First-principles data

compound	symmetry	system	experiment	theory	remark	result
Fe2HfO4	Fd-3m	-	-	GGA-PBE	-	mean atomic volume 12.1 Å^3/atom
tetragonal BaSr3Ca2Mo2O12	P-4m2, #115	-	-	r²SCAN	-	ΔEf -2.93 eV per atom
A15 Ti3Ir	-	point defect Ni_Ir, 1 in 8	-	GGA-PBEsol	-	density of states within about 0.4 eV of the Fermi energy 1.328 states/eV per atom
monoclinic Hf2GeSiO8	C2, #5	point defect Ta_Hf (site 2 of 2), 1 in 4	-	GGA-PBE	-	total spin moment per cell 1 μ_B
AlInPSb	Pmm2	neutral P-on-Al antisite, 32-atom cell, from the pure elements	-	PET-OMat-S (machine-learned potential)	-	defect formation enthalpy ΔHf 1.84 eV
A15 trimolybdenum silicide	-	point defect V_Mo^{×}, 32-atom cell, Si-rich	-	LDA	doubtful: it includes the strain energy of another functional's geometry	defect formation enthalpy ΔHf 2.42 eV
trigonal MgZn2O3	P3m1, #156	point defect V_O^{×} (site 5 of 6), 36-atom cell	-	GGA-PBEsol	-	average outward displacement of the defect's nearest neighbors -0.144 Å; maximum change in position of a host atom 0.205 Å
tetragonal Ge3C	P-4m2, #115	point defect Al_C, 1 in 8	-	GGA-PBEsol	-	density of states within about 0.4 eV of the Fermi energy 0.130 states/eV per atom
rhombohedral cesium oxide	R-3m, #166	-	formation enthalpy = -82.1 kcal/mol (298 K)	PBE+D3(BJ)	doubtful: it includes the strain energy of another functional's geometry	ΔEf -1.08 eV per atom
monoclinic Pb2GeS4	P2_1/c, #14	point defect V_Pb^{×} (5-fold site), 28-atom cell	-	GGA-PBE	doubtful: the moment doesn't fit the electron count, so bands are partly filled on this k-mesh	total spin moment per cell 1.054 μ_B; maximum spin magnetic moment on a single atom 0.218 μ_B
rock salt hafnium nitride	Fm-3m, #225	point defect V_N^{×}, 32-atom cell	-	r²SCAN	-	density of states within about 0.4 eV of the Fermi energy 0.304 states/eV per atom
trigonal SnSi2Ge3	P3m1, #156	-	-	GGA-PBE	-	computed energy gap between occupied and unoccupied states 0.000 eV
orthorhombic ZnAl2P2I2	Fmm2, #42	-	-	PBE+D3(BJ)	-	mean atomic volume 26.6 Å^3/atom
Ba2SnGe5	Amm2	-	-	LDA	-	crystal density 6.253 g/cm3; avg. NN distance rNN 2.782 Å; lattice parameter along the a axis 5.115 Å; unit-cell parameter b 6.802 Å; c 11.55 Å; average distance from Sn to its 10 nearest neighbors 3.125 Å
rhombohedral MgSnAs2	R3m, #160	point defect C_As (next to 3 Mg and 1 Sn), 1 in 14	-	PET-OMAD-S (machine-learned potential)	-	energy of substitution 2.57 eV
monoclinic Co2SbAsSe2	P2_1, #4	(001) facet, 5.8 Å film	-	PET-OMat-S (machine-learned potential)	-	E_surf 0.64 J/m2